Simulation summary

GGA-PBEsol run on Zr2N2Se in P6_3/mmc, P substitutional on N (P_N), sublattice concentration 1/16 finished: substitution energy = 3.9 eV